## gas-phase dissociative ionization e⁻ + CH2=C=O → CH2C + O⁺ + 2 e⁻, parent molecule: ketene
CCSD(T)//ωB97X-D3(BJ) results
thermodynamic energy threshold E_thr at 0 K: 20.69 eV

## amorphous SiO2 with 4.1 OH per nm², band of the rock of CH3 bonded to N (the higher in wavenumber of 2 such; 3 modes per cell) at the reacting site before the step O-H* + O-Hf(NEtMe)3* → (O)2Hf(NEtMe)2* + HNEtMe (earlier: Hf(NEtMe)4 binds at O-H and loses NEtMe as HNEtMe), 1.5 nm² cell
r2SCAN+rVV10 results
remark: such values missed their lab check in r2SCAN+rVV10; one small patch, and a learned potential made the glass
harmonic freq. (intensity-weighted avg.): 1241 1/cm

## amorphous InGaZnO4 (cooled at 270 K/ps), In atom (with a share of the trapped electrons; neighbours O at 2.06, 2.15 and 2.23 Å; nearest metal Ga at 2.57 Å; 3.79 Å from the defect) at interstitial H (charge -1; as a hydroxyl; nearest metals Zn at 2.6 Å, Zn at 2.7 Å, Zn at 2.8 Å, In at 2.9 Å and In at 3.3 Å)
DFT (r2SCAN) results
remark: not checked against measurements; a learned potential made the glass; metals trap two of the electrons, and in HSE06 such forms are almost never as stable as charge +1; includes a lasting rearrangement of the glass; without the cell's charged background, about 0.2 eV higher per unit of positive charge; with the core hole its sign may differ
initial-state In 1s core-level binding energy shift relative to the In average in the defect-free film: 0.17 eV
initial-state ΔBE(In 1s) vs. the same atom without the defect: 0.22 eV

## reaction CoH(PF3)4(g) + 1/2 Si2Cl6(g) + H2(g) → CoSi(s) + 4 PF3(g) + 3 HCl(g)
r2SCAN+rVV10//rev-vdW-DF2 results
remark: this method missed its lab check, putting depositions too far uphill
reaction energy (electronic): 4.11 eV
reaction free energy at 200 °C with each gas at 1 bar: 0.48 eV
reaction free energy at 300 °C with each gas at 1 bar: -0.21 eV
reaction free energy at 400 °C with each gas at 1 bar: -0.89 eV